Calculated properties

## Rb5AgAs2 (R-3m), Sn substituting for As, 1 in 8
AM05 results
remark: doubtful: it includes the strain energy of another functional's geometry
substitutional energy: 1.18 eV

## FeIr4Rh3 (C2/m), (010) surface, 5.4 Å film
optB88-vdW results
remark: doubtful: it includes the strain energy of another functional's geometry
specific surface energy: 3.17 J/m^2

## Zr3C2 (Immm)
GGA-PBEsol results
atomic volume: 15.3 Å³ per atom

## TiSiO4 (P-421m), (001) surface plane, d_slab = 11.4 Å
r²SCAN results
electron affinity χ: 3.22 eV

## rutile-type NiF2, Sb at the Ni position, on 1 of 8 sublattice sites
RS-DDH results
remark: doubtful: the k-mesh, or the interpolation on it, may be too coarse
theoretical HOMO-LUMO gap: 0.666 eV

## ZrGaSe (P4/nmm), P at the Se position, on 1 of 8 sublattice sites
GGA-PBEsol results
electronic DOS in a window of about ±0.4 eV centered on the Fermi energy: 0.436 states/eV per atom

## BaLaNO (R3m), (11-20) surface, 9.4 Å film
r²SCAN results
specific surface energy: 0.99 J/m^2

## ordered GeSb2S1.5Te2.5 (Cm), In at the Ge position (site 2 of 2), on 1 of 6 sublattice sites
HSE results
remark: doubtful: it includes the strain energy of another functional's geometry
substitutional energy: -0.50 eV

## As2SSe2 (R-3m), atomically thin sheet, 3 layers thick
r²SCAN+D3(BJ) results
electron affinity χ: 4.49 eV

## Ag2Cu (P3m1), In at the Ag position (site 6 of 6), on 1 of 24 sublattice sites
vdW-DF2 results
remark: doubtful: it includes the strain energy of another functional's geometry
substitutional energy: 0.31 eV

## Ag2CdP2S6, neutral P-on-Ag antisite in a sheet, 33-atom cell
HISS results
theoretical widest band gap in the vicinity of the Fermi level: 2.478 eV
theoretical HOMO-LUMO gap: 2.478 eV

## CrGeO4 (I41md)
r²SCAN results
cell parameter a: 6.210 Å
lattice parameter c: 5.827 Å